r2SCAN + transition-state theory gives an O vacancy in amorphous In-Ga oxide (In:Ga = 1:2) (180-atom sample no. 1) (remark: a learned potential made the glass; not checked against measurements; a lower path may be missing) a base-10 logarithm of the defect diffusivity in cm²/s at 100 °C, Fermi energy at the conduction band edge, with trapping at charge 0 of -16.0, a base-10 logarithm of the defect diffusivity in cm²/s at 200 °C, Fermi energy at the conduction band edge, with trapping at charge 0 of -12.7, a base-10 logarithm of the defect diffusivity in cm²/s at 300 °C, Fermi energy at the conduction band edge, with trapping at charge 0 of -10.5 and a base-10 logarithm of the defect diffusivity in cm²/s at 400 °C, Fermi energy at the conduction band edge, with trapping at charge 0 of -9.0. HISS + transition-state theory with r2SCAN prefactors gives oxygen vacancy (V_O) in amorphous indium gallium zinc oxide with In:Ga:Zn = 4:1:1 (S6 (174-atom structural model)) (remark: a learned potential made the glass; not checked against measurements) a lg(D / cm² s⁻¹) at 100 °C for q = +2 of -20.6, a lg(D / cm² s⁻¹) at 200 °C for q = +2 of -16.2, a lg(D / cm² s⁻¹) at 300 °C for q = +2 of -13.4 and a lg(D / cm² s⁻¹) at 400 °C for q = +2 of -11.5. r2SCAN + transition-state theory predicts that H at an interstitial site in amorphous InGaZnO4 formed by cooling at 270 K/ps (S2 (168-atom structural model)) (remark: a learned potential made the glass; the activation energy is too high, to judge by measurements) has a lg(D / cm² s⁻¹) at 100 °C for q = +1 of -21.4, a lg(D / cm² s⁻¹) at 200 °C for q = +1 of -17.1, a lg(D / cm² s⁻¹) at 300 °C for q = +1 of -14.4 and a lg(D / cm² s⁻¹) at 400 °C for q = +1 of -12.4. HSE06 (relaxed in HSE06) + transition-state theory with r2SCAN prefactors predicts that oxygen vacancy in amorphous In–Zn–O (In:Zn = 1:1) (S6 (162-atom structural model)) (remark: a learned potential made the glass; not checked against measurements) has a lg(D / cm² s⁻¹) at 100 °C for q = +2 of -18.8, a lg(D / cm² s⁻¹) at 200 °C for q = +2 of -15.3, a lg(D / cm² s⁻¹) at 300 °C for q = +2 of -13.0 and a lg(D / cm² s⁻¹) at 400 °C for q = +2 of -11.4. DD-PBE0 + transition-state theory with r2SCAN prefactors predicts that oxygen vacancy (V_O) in amorphous indium gallium zinc oxide with In:Ga:Zn = 2:1:2 (S7 (161-atom structural model)) (remark: a learned potential made the glass; not checked against measurements; the highest saddle's energy is only estimated) has a base-10 logarithm of the defect diffusivity in cm²/s at 100 °C, Fermi energy at the conduction band edge, with trapping at charge 0 of -24.1, a base-10 logarithm of the defect diffusivity in cm²/s at 200 °C, Fermi energy at the conduction band edge, with trapping at charge 0 of -18.9, a base-10 logarithm of the defect diffusivity in cm²/s at 300 °C, Fermi energy at the conduction band edge, with trapping at charge 0 of -15.6 and a base-10 logarithm of the defect diffusivity in cm²/s at 400 °C, Fermi energy at the conduction band edge, with trapping at charge 0 of -13.2. r2SCAN + transition-state theory predicts that amorphous indium gallium zinc oxide (In:Ga:Zn = 4:2:3 in atomic ratio) with interstitial hydrogen (averaged over samples) (remark: a learned potential made the glass; the activation energy is too high, to judge by measurements) has a lg(D / cm² s⁻¹) at 100 °C for q = +1 of -19.6, a lg(D / cm² s⁻¹) at 200 °C for q = +1 of -15.6, a lg(D / cm² s⁻¹) at 300 °C for q = +1 of -13.0 and a lg(D / cm² s⁻¹) at 400 °C for q = +1 of -11.1. DD-PBE0 + transition-state theory with r2SCAN prefactors predicts that interstitial H in amorphous In-Ga-Zn oxide (In:Ga:Zn = 5:1:3) (168-atom sample no. 5) (remark: a learned potential made the glass; the activation energy is too high, to judge by measurements) has a lg(D / cm² s⁻¹) at 100 °C for q = +1 of -22.6, a lg(D / cm² s⁻¹) at 200 °C for q = +1 of -17.8, a lg(D / cm² s⁻¹) at 300 °C for q = +1 of -14.6 and a lg(D / cm² s⁻¹) at 400 °C for q = +1 of -12.4. HSE06 + transition-state theory with r2SCAN prefactors predicts that oxygen vacancy (V_O) in amorphous indium gallium zinc oxide with In:Ga:Zn = 2:1:3 (S4 (162-atom structural model)) (remark: a learned potential made the glass; not checked against measurements; corrected for the glass's own relaxation) has a lg(D / cm² s⁻¹) at 100 °C for q = +2 of -22.3, a lg(D / cm² s⁻¹) at 200 °C for q = +2 of -17.7, a lg(D / cm² s⁻¹) at 300 °C for q = +2 of -14.8 and a lg(D / cm² s⁻¹) at 400 °C for q = +2 of -12.7. r2SCAN + transition-state theory gives oxygen vacancy in amorphous In–Zn–O (In:Zn = 1:3) (S1 (153-atom structural model)) (remark: a learned potential made the glass; not checked against measurements) a lg(D / cm² s⁻¹) at 100 °C for q = +2 of -12.7, a lg(D / cm² s⁻¹) at 200 °C for q = +2 of -10.4, a lg(D / cm² s⁻¹) at 300 °C for q = +2 of -9.0 and a lg(D / cm² s⁻¹) at 400 °C for q = +2 of -8.1. r2SCAN + transition-state theory gives H_i defect in amorphous Ga-Zn oxide, cation ratio Ga:Zn = 1:5 (S2 (150-atom structural model)) (remark: a learned potential made the glass; the activation energy is too high, to judge by measurements) a lg(D / cm² s⁻¹) at 100 °C for q = +1 of -17.3, a lg(D / cm² s⁻¹) at 200 °C for q = +1 of -13.9, a lg(D / cm² s⁻¹) at 300 °C for q = +1 of -11.8 and a lg(D / cm² s⁻¹) at 400 °C for q = +1 of -10.3. HSE06 (relaxed in HSE06) + transition-state theory with r2SCAN prefactors gives oxygen vacancy (V_O) in amorphous indium gallium zinc oxide with In:Ga:Zn = 1:3:6 (S2 (154-atom structural model)) (remark: a learned potential made the glass; not checked against measurements; corrected for the glass's own relaxation) a base-10 logarithm of the defect diffusivity in cm²/s at 100 °C, Fermi energy at the conduction band edge, with trapping at charge 0 of -25.3, a base-10 logarithm of the defect diffusivity in cm²/s at 200 °C, Fermi energy at the conduction band edge, with trapping at charge 0 of -20.0, a base-10 logarithm of the defect diffusivity in cm²/s at 300 °C, Fermi energy at the conduction band edge, with trapping at charge 0 of -16.6 and a base-10 logarithm of the defect diffusivity in cm²/s at 400 °C, Fermi energy at the conduction band edge, with trapping at charge 0 of -14.3. HISS + transition-state theory with r2SCAN prefactors predicts that oxygen vacancy in amorphous Ga–Zn–O (Ga:Zn = 5:1) (S6 (174-atom structural model)) (remark: a learned potential made the glass; not checked against measurements) has a base-10 logarithm of the defect diffusivity in cm²/s at 100 °C, Fermi energy at the conduction band edge, with trapping at charge 0 of -47.1, a base-10 logarithm of the defect diffusivity in cm²/s at 200 °C, Fermi energy at the conduction band edge, with trapping at charge 0 of -37.0, a base-10 logarithm of the defect diffusivity in cm²/s at 300 °C, Fermi energy at the conduction band edge, with trapping at charge 0 of -30.5 and a base-10 logarithm of the defect diffusivity in cm²/s at 400 °C, Fermi energy at the conduction band edge, with trapping at charge 0 of -25.9. HSE06 (relaxed in HSE06) + transition-state theory with r2SCAN prefactors predicts that interstitial H in amorphous In-Ga-Zn oxide (In:Ga:Zn = 1:3:2) (168-atom sample no. 1) (remark: a learned potential made the glass; the activation energy is too high, to judge by measurements) has a lg(D / cm² s⁻¹) at 100 °C for q = +1 of -19.8, a lg(D / cm² s⁻¹) at 200 °C for q = +1 of -15.8, a lg(D / cm² s⁻¹) at 300 °C for q = +1 of -13.2 and a lg(D / cm² s⁻¹) at 400 °C for q = +1 of -11.4. DD-PBE0 + transition-state theory with r2SCAN prefactors gives amorphous indium gallium zinc oxide (In:Ga:Zn = 10:1:1 in atomic ratio) with interstitial hydrogen (S7 (177-atom structural model)) (remark: a learned potential made the glass; the activation energy is too high, to judge by measurements) a lg(D / cm² s⁻¹) at 100 °C for q = +1 of -18.4, a lg(D / cm² s⁻¹) at 200 °C for q = +1 of -14.5, a lg(D / cm² s⁻¹) at 300 °C for q = +1 of -12.1 and a lg(D / cm² s⁻¹) at 400 °C for q = +1 of -10.4. HISS + transition-state theory with r2SCAN prefactors predicts that an O vacancy in amorphous In2O3 (mean over samples) (remark: a learned potential made the glass; not checked against measurements) has a lg(D / cm² s⁻¹) at 100 °C for q = +2 of -18.2, a lg(D / cm² s⁻¹) at 200 °C for q = +2 of -14.6, a lg(D / cm² s⁻¹) at 300 °C for q = +2 of -12.2 and a lg(D / cm² s⁻¹) at 400 °C for q = +2 of -10.6. DD-PBE0 + transition-state theory with r2SCAN prefactors predicts that interstitial H in amorphous In-Zn oxide (In:Zn = 1:5) (150-atom sample no. 5) (remark: a learned potential made the glass; the activation energy is too high, to judge by measurements) has a lg(D / cm² s⁻¹) at 100 °C for q = +1 of -17.2, a lg(D / cm² s⁻¹) at 200 °C for q = +1 of -13.7, a lg(D / cm² s⁻¹) at 300 °C for q = +1 of -11.4 and a lg(D / cm² s⁻¹) at 400 °C for q = +1 of -9.8. r2SCAN + transition-state theory gives oxygen vacancy in amorphous In–Ga–O (In:Ga = 1:1) (S2 (180-atom structural model)) (remark: a learned potential made the glass; not checked against measurements; corrected for the glass's own relaxation) a lg(D / cm² s⁻¹) at 100 °C for q = +2 of -18.3, a lg(D / cm² s⁻¹) at 200 °C for q = +2 of -14.9, a lg(D / cm² s⁻¹) at 300 °C for q = +2 of -12.6 and a lg(D / cm² s⁻¹) at 400 °C for q = +2 of -11.1. DD-PBE0 + transition-state theory with r2SCAN prefactors gives interstitial H in amorphous In-Ga oxide (In:Ga = 3:1) (180-atom sample no. 5) (remark: a learned potential made the glass; the activation energy is too high, to judge by measurements) a lg(D / cm² s⁻¹) at 100 °C for q = +1 of -22.3, a lg(D / cm² s⁻¹) at 200 °C for q = +1 of -17.8, a lg(D / cm² s⁻¹) at 300 °C for q = +1 of -14.9 and a lg(D / cm² s⁻¹) at 400 °C for q = +1 of -12.8. r2SCAN + transition-state theory gives oxygen vacancy in amorphous In–Zn–O (In:Zn = 1:2) (S7 (156-atom structural model)) (remark: a learned potential made the glass; not checked against measurements) a lg(D / cm² s⁻¹) at 100 °C for q = +2 of -14.5, a lg(D / cm² s⁻¹) at 200 °C for q = +2 of -11.7, a lg(D / cm² s⁻¹) at 300 °C for q = +2 of -10.0 and a lg(D / cm² s⁻¹) at 400 °C for q = +2 of -8.8. HSE06 + transition-state theory with r2SCAN prefactors predicts that H_i defect in amorphous Ga-Zn oxide, cation ratio Ga:Zn = 2:1 (S3 (168-atom structural model)) (remark: a learned potential made the glass; the activation energy is too high, to judge by measurements) has a base-10 logarithm of the defect diffusivity in cm²/s at 100 °C, Fermi energy at the conduction band edge, with trapping at charge -1 of -19.0, a base-10 logarithm of the defect diffusivity in cm²/s at 200 °C, Fermi energy at the conduction band edge, with trapping at charge -1 of -15.4, a base-10 logarithm of the defect diffusivity in cm²/s at 300 °C, Fermi energy at the conduction band edge, with trapping at charge -1 of -13.0 and a base-10 logarithm of the defect diffusivity in cm²/s at 400 °C, Fermi energy at the conduction band edge, with trapping at charge -1 of -11.3. r2SCAN + transition-state theory predicts that oxygen vacancy in amorphous Ga–Zn–O (Ga:Zn = 1:2) (S3 (156-atom structural model)) (remark: a learned potential made the glass; not checked against measurements; corrected for the glass's own relaxation) has a base-10 logarithm of the defect diffusivity in cm²/s at 100 °C, Fermi energy at the conduction band edge, with trapping at charge 0 of -20.8, a base-10 logarithm of the defect diffusivity in cm²/s at 200 °C, Fermi energy at the conduction band edge, with trapping at charge 0 of -16.6, a base-10 logarithm of the defect diffusivity in cm²/s at 300 °C, Fermi energy at the conduction band edge, with trapping at charge 0 of -13.9 and a base-10 logarithm of the defect diffusivity in cm²/s at 400 °C, Fermi energy at the conduction band edge, with trapping at charge 0 of -12.0. r2SCAN + transition-state theory gives an O vacancy in amorphous In-Ga-Zn oxide (In:Ga:Zn = 1:1:4) (156-atom sample no. 1) (remark: a learned potential made the glass; not checked against measurements) a base-10 logarithm of the defect diffusivity in cm²/s at 100 °C, Fermi energy at the conduction band edge, with trapping at charge 0 of -22.3, a base-10 logarithm of the defect diffusivity in cm²/s at 200 °C, Fermi energy at the conduction band edge, with trapping at charge 0 of -17.9, a base-10 logarithm of the defect diffusivity in cm²/s at 300 °C, Fermi energy at the conduction band edge, with trapping at charge 0 of -15.1 and a base-10 logarithm of the defect diffusivity in cm²/s at 400 °C, Fermi energy at the conduction band edge, with trapping at charge 0 of -13.1. HSE06 (relaxed in HSE06) + transition-state theory with r2SCAN prefactors predicts that oxygen vacancy (V_O) in amorphous indium gallium zinc oxide with In:Ga:Zn = 2:3:1 (S6 (174-atom structural model)) (remark: a learned potential made the glass; not checked against measurements; a lower path may be missing) has a base-10 logarithm of the defect diffusivity in cm²/s at 100 °C, Fermi energy at the conduction band edge, with trapping at charge 0 of -24.8, a base-10 logarithm of the defect diffusivity in cm²/s at 200 °C, Fermi energy at the conduction band edge, with trapping at charge 0 of -19.9, a base-10 logarithm of the defect diffusivity in cm²/s at 300 °C, Fermi energy at the conduction band edge, with trapping at charge 0 of -16.7 and a base-10 logarithm of the defect diffusivity in cm²/s at 400 °C, Fermi energy at the conduction band edge, with trapping at charge 0 of -14.4. DD-PBE0 + transition-state theory with r2SCAN prefactors predicts that an O vacancy in amorphous Ga2O3 (180-atom sample no. 4) (remark: a learned potential made the glass; not checked against measurements; corrected for the glass's own relaxation; a lower path may be missing) has a base-10 logarithm of the defect diffusivity in cm²/s at 100 °C, Fermi energy at the conduction band edge, with trapping at charge 0 of -44.1, a base-10 logarithm of the defect diffusivity in cm²/s at 200 °C, Fermi energy at the conduction band edge, with trapping at charge 0 of -34.7, a base-10 logarithm of the defect diffusivity in cm²/s at 300 °C, Fermi energy at the conduction band edge, with trapping at charge 0 of -28.6 and a base-10 logarithm of the defect diffusivity in cm²/s at 400 °C, Fermi energy at the conduction band edge, with trapping at charge 0 of -24.2.